Simulation summary

Q: What does r²SCAN give for an O atom (bonded to 2 In, 1 Ga and 1 Zn; to 1 In, 1 Ga and 1 Zn without the defect; 2.58 Å from the defect) at an O vacancy holding two H (charge +2; as one H on metal and a hydroxyl; the missing O was bonded to 2 In, 1 Ga and 1 Zn; nearest metals Zn at 2.0 Å, Ga at 2.1 Å, In at 2.5 Å, In at 2.9 Å and Ga at 3.2 Å) in amorphous In-Ga-Zn oxide (In:Ga:Zn = 1:2:1) (remark: such values missed their lab check; a learned potential made the glass)?
A: The oxygen-17 quadrupolar coupling C_Q is 1.75 MHz and the electric field gradient asymmetry parameter is 0.82.